## S diffusion along the (11-21)[1-100] symmetric tilt grain boundary in hcp Ru
RPBE results
remark: the same calculation in r2SCAN missed its lab check
segregation energy from its most stable site in bulk Ru (negative if bound): -1.26 eV